Simulation summary

monoclinic NiAu5 (space group C2/m), (100) surface plane, film thickness 4.4 Å
functional: PET-OMat-S (machine-learned potential)
remark: doubtful: the cell's symmetry or starting geometry may have kept it from a lower structure
surface energy: 0.97 J/m²

tetragonal MoRh3Zn2 (space group P4/mmm), (110) surface plane, film thickness 6.0 Å
functional: PBEsol
theoretical band gap: 0.00 eV

TiRu2Ge (space group Fm-3m), (110) surface, 6.4 Å film
functional: HSE06
work function: 4.31 eV

trigonal SrMgZn2Ge2 (space group P-3m1), (11-20) surface plane, film thickness 4.3 Å
functional: PBEsol
density of states within about 0.2 eV of the Fermi level: 0.175 states/eV per atom

monoclinic Sr2PbSnO6 (space group P2_1/c)
functional: MACE-MPA-0+D3(BJ) (machine-learned potential)
bulk modulus: 131 GPa

orthorhombic VW2Si6 (space group C222)
functional: PBEsol+DMFT
theoretical band gap: 0.00 eV

SiO2 (space group P1), neutral B interstitial, 24-atom cell
functional: r2SCAN
net spin moment of the cell: 1 μB
largest spin moment on one atom: 0.354 μB

orthorhombic V2MnSi6 (space group C222)
functional: PET-OMat-S (machine-learned potential)
volume: 12.3 Å³ per atom